Computed values

We ran hybrid DFT (HSE06) on a sheet of Sn3Se3S and found that its E<sub>vac</sub> − E<sub>CBM</sub> is 4.51 eV.

We ran DFT (PBEsol) on a (100)-oriented In<sub>2</sub>STe<sub>2</sub> surface [No. 44] (film thickness 8.7 Å) and found that its E<sub>vac</sub> − E<sub>CBM</sub> is 4.21 eV.

We ran HSE12s on neutral antisite vanadium on the phosphorus sublattice in a sheet of VPO<sub>5</sub> (calculated in a cell of 28 atoms) and found that its E<sub>vac</sub> − E<sub>CBM</sub> is 5.52 eV.

We ran DFT (PBEsol) on a (100)-oriented Cs<sub>2</sub>HgClBr<sub>3</sub> surface [No. 71] (film thickness 13.6 Å) and found that its E<sub>vac</sub> − E<sub>CBM</sub> is 4.22 eV.

We ran r2SCAN+D3(BJ)-ATM on an In<sub>Al</sub> center in a sheet of AlAsSiS (1 in every 12 substituted) (remark: doubtful) and found that its E<sub>vac</sub> − E<sub>CBM</sub> is 3.86 eV.

We ran DFT (r2SCAN) on a (101)-oriented ZnSe surface [No. 136] (film thickness 10.4 Å) and found that its E<sub>vac</sub> − E<sub>CBM</sub> is 3.60 eV. As measured, ZnSe (F-43m) has an electron affinity of 4.09 eV (approximate value).

When the (001) surface of ZnSb2 [P21/c] (4.3 Å film) is calculated with DFT (PBEsol), the E<sub>vac</sub> − E<sub>CBM</sub> is 4.44 eV.

We ran DFT (r2SCAN) on a (11-20)-oriented Ga<sub>3</sub>B<sub>2</sub>NP<sub>4</sub> surface [No. 160] (film thickness 5.2 Å) and found that its E<sub>vac</sub> − E<sub>CBM</sub> is 5.33 eV.